Ti at the Σ7 (21-30)[0001] symmetric tilt grain boundary in hcp Ru (1.64 solute atoms per nm²) was studied in r2SCAN (remark: this method missed its lab check), where its ΔE_seg of the lowest-energy segregation site vs. the most stable bulk Ru site (negative = favourable) equals -0.97 eV.